Compound  Space group  System  Functional  Remark  Result
4H-SiC  P63mc  B dopant on a C site (B_C), 4H polytype, charge +1, spin 1, on the quasi-cubic site of C, about Cs symmetry, nucleus: C with 4 Si at 1.89 to 1.90 Å, 3.08 Å from the atom with the most spin, mean of 2 alike  PBEsol on HSE06 geometries  the ground state is unsure  ¹³C Fermi contact term a 4.17 MHz; b(¹³C) (where A∥ = a + 2b) 4.11 MHz; spin density integrated over the atom's Voronoi cell 0.092 electrons
clean Cu(111)  -  reaction MoOF4 → MoOF3* + F*, 0.88 nm² periodic slab model  r2SCAN+rVV10  this method missed its lab check on barriers; the saddle may be that of another motion  activation energy from the adsorbed state 0.70 eV; transition-state energy referenced to the reactants at infinite separation -0.59 eV
isolated neutral Fe–Bi diatomic system  -  Fe → Bi (at rest), vs. E_lab, classical scattering on the repulsive part of V(r), lowest state found  scalar-relativistic r2SCAN  not checked against measurements  stopping cross section due to elastic nuclear collisions at 127 eV 204 eV Å²; stopping cross section due to elastic nuclear collisions at 380 eV 387 eV Å²; stopping cross section due to elastic nuclear collisions at 1267 eV 711 eV Å²; stopping cross section due to elastic nuclear collisions at 3802 eV 1170 eV Å²
gas-phase reaction BCl2(NEtMe) → BHCl2 + MeN=CHMe  -  -  CCSD(T)//PBE0-D3(BJ)  not checked against measurements  ΔH_rxn at 298 K 209.2 kJ/mol